crystal & symmetry & theory & result & lab value \\
\hline
CuReO$_4$ (copper(I) perrhenate) & Cmcm, No. 63 & r2SCAN+U & mass per unit volume 6.20 g/cm^3; energy relative to the most stable decomposition products 10 meV per atom & CuReO4 (phase not stated): density = 5.7 g/cm³ \\
Sr$_3$IrO$_6$ & P2$_1$/c, No. 14 & DFT (r2SCAN) & mass per unit volume 6.23 g/cm^3; energy relative to the most stable decomposition products 14 meV per atom; cohesion energy 5.25 eV atom⁻¹ & - \\